Computed values

Crystal; Space group; Functional; Result; measured
Ta4Mo9Sb4; C2/m; r²SCAN; "density 11.18 g/cm³; energy above competing phases 89 meV/atom; cohesive energy 5.47 eV/atom; states at Fermi level 0.69 per eV per atom"; -
Mo4CrGe3; I4/mcm; r²SCAN; "density 9.22 g/cm³; energy above competing phases 21 meV/atom; cohesive energy 4.82 eV/atom; states at Fermi level 0.50 per eV per atom"; -
CsSrRu4As4; P4/mmm; r²SCAN; density 6.90 g/cm³; -
LaRuSi3; I4mm; DFT-LDA; "density 6.19 g/cm³; energy above competing phases -15 meV/atom; states at Fermi level 0.37 per eV per atom"; -
Na25ZrNb7O32; P1; r²SCAN; "density 3.83 g/cm³; energy above competing phases 16 meV/atom; cohesive energy 5.00 eV/atom"; -
MnSi62S; R3m; r²SCAN; "density 2.35 g/cm³; energy above competing phases 58 meV/atom; cohesive energy 4.60 eV/atom"; -
K4NaInS4; I222; r2SCAN+rVV10; "density 2.44 g/cm³; energy above competing phases -4 meV/atom; cohesive energy 3.27 eV/atom"; -
Sc3HfC2; P3m1; r²SCAN; "density 5.43 g/cm³; energy above competing phases -6 meV/atom; cohesive energy 6.27 eV/atom; states at Fermi level 0.24 per eV per atom"; -
Co2FeSi; F-43m; r²SCAN; "density 7.71 g/cm³; energy above competing phases 226 meV/atom; cohesive energy 4.89 eV/atom; states at Fermi level 0.61 per eV per atom"; -
LaSc18Hf5N24; P-3m1; r²SCAN; "density 6.45 g/cm³; energy above competing phases 40 meV/atom; cohesive energy 6.77 eV/atom; states at Fermi level 0.13 per eV per atom"; -
Ba3Ta5O15; P4/mbm; r²SCAN; "density 8.13 g/cm³; energy above competing phases -4 meV/atom; cohesive energy 7.11 eV/atom; states at Fermi level 0.10 per eV per atom"; -
SmRhO3; P2_1/m; r2SCAN+rVV10; "density 8.56 g/cm³; energy above competing phases 26 meV/atom"; -
Ca15Ge7Si2O32; P1; r²SCAN; "density 3.48 g/cm³; energy above competing phases 32 meV/atom; cohesive energy 5.66 eV/atom"; -
As4S3; R3m; r2SCAN+rVV10; "density 3.63 g/cm³; energy above competing phases 15 meV/atom; cohesive energy 3.19 eV/atom"; As4S3 (dimorphite, Pnma): density 3.6 g/cm³ (calculated from X-ray cell)
stibiocolumbite (NbSbO4); -; r²SCAN; "density 5.67 g/cm³; energy above competing phases -32 meV/atom; cohesive energy 5.69 eV/atom"; density 5.728 g/cm³ (stibiocolumbite, calculated from X-ray cell)
PmI3; P6_3/mmc; r2SCAN+D4; "density 4.23 g/cm³; energy above competing phases 81 meV/atom"; -
Mn4Co5Ga; P4/mmm; r²SCAN; "density 8.37 g/cm³; energy above competing phases 60 meV/atom; cohesive energy 4.08 eV/atom; states at Fermi level 0.63 per eV per atom"; -
GaCr3Te8; R-3m; r2SCAN+rVV10; "density 6.23 g/cm³; cohesive energy 3.13 eV/atom; states at Fermi level 0.392 per eV per atom"; -
NiAu2Ga6; P-3m1; r²SCAN; "density 9.20 g/cm³; energy above competing phases 17 meV/atom; cohesive energy 3.41 eV/atom; states at Fermi level 0.30 per eV per atom"; -
Li4Mg5Ta2O12; F222; r²SCAN; "density 5.30 g/cm³; energy above competing phases 67 meV/atom; cohesive energy 5.63 eV/atom"; -
Sc2Os; Pnma; r²SCAN; "density 7.94 g/cm³; energy above competing phases 93 meV/atom; cohesive energy 5.74 eV/atom; states at Fermi level 0.37 per eV per atom"; -
CaHgO2; P6_3/mmc; r²SCAN; "density 6.56 g/cm³; energy above competing phases -110 meV/atom; cohesive energy 3.98 eV/atom"; -
Ba2Rh2In; C2/c; r²SCAN; "density 7.34 g/cm³; energy above competing phases -17 meV/atom; cohesive energy 3.89 eV/atom; states at Fermi level 0.49 per eV per atom"; -
Ni3Cu2; I4/mmm; r²SCAN; "density 9.26 g/cm³; energy above competing phases 10 meV/atom; cohesive energy 4.34 eV/atom; states at Fermi level 0.80 per eV per atom"; -